## polar orthorhombic (Pca21) HfO₂ with La on 6.25% of the cation sites and Nb on 6.25% of the cation sites, zero stress, single Hf₂₈La₂Nb₂O₆₄ SQS, homogeneous polarization switching via the tetragonal phase
PBEsol results
remark: the same calculation in r2SCAN+rVV10 missed its lab check; the tetragonal structure is distorted; real films switch at far lower fields
intrinsic coercive field from the maximum slope of the switching path, forward: 15.7 MV/cm
homogeneous-switching coercive field from the path's steepest slope, backward: 16.5 MV/cm

## Ta (Im-3m), Au migration by the vacancy mechanism, path: the lowest for long-range travel, on Ta's site, paired with a vacancy of Ta
RPBE results
remark: the same calculation in PBEsol missed its lab check
lowest principal value of the elastic dipole difference, saddle point minus orientation-averaged ground state (positive = expansive): 0.0 eV
intermediate principal value of the saddle-point elastic dipole tensor relative to the orientation-averaged ground state (positive = expansive): 3.6 eV
highest principal value of the activation elastic dipole tensor (saddle point minus orientation-averaged ground state, positive for expansion): 3.6 eV

## gas-phase dissociation Ti(OMe)3(SMe) → Ti(OMe)3 + SMe
PBE0-D3(BJ)//ωB97X-D3(BJ) results
remark: not checked against measurements
BDE(0 K): 2.82 eV

## gaseous RuOBr3, name: tribromooxoruthenium
binary-encounter-Bethe (BEB) theory on Hartree-Fock orbitals with an ωB97M-V threshold results
remark: not checked against measurements; Hartree-Fock's electronic state may differ from DFT's
ionization rate constant Kiz for Maxwellian electrons at Te = 2 eV: 4e-16 m³/s
ionization rate constant Kiz for Maxwellian electrons at Te = 3 eV: 3.5e-15 m³/s
ionization rate constant Kiz for Maxwellian electrons at Te = 5 eV: 2.3e-14 m³/s
ionization rate constant Kiz for Maxwellian electrons at Te = 10 eV: 1.2e-13 m³/s